{"compound": "Sc2TlInSe4", "space_group": "P2/m", "method": "MACE-MPA-0 (machine-learned potential)", "volume [Å³ per atom]": 26.3}
{"compound": "MnFe2Ni3", "space_group": "Amm2", "method": "r2SCAN", "remark": "doubtful: it includes the strain energy of another functional's geometry", "formation energy [eV per atom]": -0.03}
{"compound": "MgPdGa", "space_group": "I4mm", "method": "PBEsol", "volume [Å³ per atom]": 15.8}
{"compound": "SrAgCu2", "space_group": "R3m", "method": "MS0", "remark": "doubtful: it includes the strain energy of another functional's geometry", "formation energy [eV per atom]": -0.08}
{"compound": "AgH3NBr", "space_group": "P21/m", "system": "(010) surface, 14.8 Å film", "method": "PBEsol", "ionization potential [eV]": 5.24}
{"compound": "Cs2BrClF2", "space_group": "I4mm", "method": "HSE06", "calculated widest gap near the Fermi level [eV]": 4.396, "calculated gap between filled and empty levels [eV]": 4.396}
{"compound": "Hf4MoPd", "space_group": "P4/mmm", "system": "(101) surface, 9.4 Å film", "method": "HSE06", "work function [eV]": 3.34}
{"compound": "AgHgSI", "space_group": "P212121", "system": "Te substituting for I (Te_I), 1 in 8", "method": "r2SCAN", "substitution energy [eV]": 1.78}